[MACE-MPA-0 (machine-learned potential)] rhombohedral Tl2MgN2 in R-3m (remark: without LO-TO splitting): highest zone-center phonon = 448 cm⁻¹
[SevenNet-l3i5 (machine-learned potential)] AlNbO4 in P21 (remark: without LO-TO splitting): highest zone-center phonon = 784 cm⁻¹
[PBEsol] InGa2AlAs4 in P-4m2, -3.6% uniaxial strain along [100] (remark: without LO-TO splitting): highest zone-center phonon = 376 cm⁻¹
[PBEsol] L12 ZnPt3, same cell size and shape as Pt3Ag (remark: without LO-TO splitting): highest zone-center phonon = 175 cm⁻¹
[MACE-MPA-0 (machine-learned potential)] tetragonal Ni6CoMn in P4/mmm (remark: without LO-TO splitting): highest zone-center phonon = 256 cm⁻¹
[r2SCAN] CdZnSSe in Pmm2 (remark: without LO-TO splitting): highest zone-center phonon = 269 cm⁻¹
[MACE-MPA-0 (machine-learned potential)] NaLiTa2O6 in R3 (remark: without LO-TO splitting): highest zone-center phonon = 917 cm⁻¹
[PBE] rhombohedral ordered Na0.5Li0.5Cl0.5Br0.5 in R3m, ε = -2.25% along [0001], all other strain components zero (remark: without LO-TO splitting): highest zone-center phonon = 292 cm⁻¹